Q: What does GGA-PBEsol give for CoNi2Cu2 [I4mm]?
A: The average volume per atom is 10.7 Å3/atom.

Q: What does rVV10 give for an ultrathin sheet of TiSn3S2Se6 [Cm, monoclinic] (1 layer)?
A: The work function is 6.03 eV.

Task: estimate the PET-OMAD-S (machine-learned potential) result for Cd3SSeTe [P6_3mc, hexagonal].
Answer: elastic modulus C44 8.44 GPa, Hill-averaged Poisson ratio 0.381, speed of sound (longitudinal, polycrystalline) 3.444 km/s, transverse elastic wave velocity in the polycrystal 1.512 km/s and Debye temperature from elastic wave velocities 165.7 K

Task: estimate the r2SCAN+SOC result for the (1 1 0) surface plane of YSc4 intermetallic [I4/mmm, tetragonal] (9.3 Å film).
Answer: density of states within about 0.2 eV of the Fermi energy 2.443 states/eV per atom

Q: What does GGA-PBEsol give for neutral H at an interstitial site in rubidium platinum sulfide Rb2Pt3S4 [Fmmm, orthorhombic] (36-atom cell, from the pure elements)?
A: The ΔEf is 1.39 eV.

Q: What does GGA-PBEsol give for ordered IrSbTe0.5S0.5 [P2_1, monoclinic]?
A: The heat of formation is -0.42 eV atom⁻¹.

Task: estimate the r²SCAN result for Sb5Se5S2 [C2/m, monoclinic].
Answer: density of states within about 0.4 eV of the Fermi energy 0.293 states/eV per atom

Task: estimate the r²SCAN result for a (110)-oriented film of titanium cobalt silicide TiCo2Si (about 8 Å thick) (remark: doubtful).
Answer: magnetization M 0.28 μ_B/atom

Task: estimate the r²SCAN result for a neutral Ir-on-Cr antisite in CrFeIr2 intermetallic [Pmm2, orthorhombic] (32-atom cell) (remark: doubtful).
Answer: avg. 1NN radial relaxation around the defect (+ outward, − inward) 0.020 angstrom and max. displacement of host atoms 0.081 angstrom

Task: estimate the AM05 result for a Cu-on-Mg substitution in Mg3RhPd2Ga3 intermetallic [P-62m, hexagonal] (1 in 9).
Answer: density of states within about 0.4 eV of the Fermi energy 0.420 states/eV per atom

Task: estimate the GGA-PBEsol result for an Al-on-Si substitution in ordered LaFeGe0.5Si0.5 [P4mm, tetragonal] (1 in 4).
Answer: substitution energy E_sub 1.45 eV

Task: estimate the BEEF-vdW result for Sb substituting for Si in Cu2FeSiSe4 [Fmm2] (1 in 4) (remark: doubtful).
Answer: total magnetic moment per cell 0.314 Bohr magnetons and largest local magnetic moment (spin contribution) 3.067 Bohr magnetons